Calculated properties

VFeNiPt [P4/mmm] (1 + 1 superlattice) was studied in DFT (PBEsol) (remark: doubtful), where its formation energy equals -0.27 eV/atom.
Within HSE06 hybrid DFT, HfBi2 [P4/nmm] is found to have an elastic constant C33 of 155.4 GPa, an elastic constant C44 of 27.19 GPa, a Poisson's ratio (Hill average) of 0.316, a longitudinal speed of sound in a polycrystal of 3.202 km/s, a transverse speed of sound in a polycrystal of 1.662 km/s and an elastic Debye temperature of 185.1 K.